Simulation summary

Task: estimate the PBEsol result for rhombohedral copper gallium silicide (Cu37Ga9Si6) (R3m) (wavelength: 633, thickness: 10).
Answer: ⟨σ_abs⟩/V over the 400–700 nm band for a small sphere in H₂O 13.4 μm² per μm³, ⟨σ_abs⟩/V over the 700–1350 nm band for a small sphere in H₂O 2.7 μm² per μm³ and ⟨ε_2^inter⟩ (λ = 800–2500 nm) 68.4

Q: What does r2SCAN+rVV10 give for tetragonal tin bismuth selenide (SnBi8Se) (I4)?
A: The ⟨σ_abs⟩/V over the 400–700 nm band for a small sphere in H₂O is 7.2 μm² per μm³.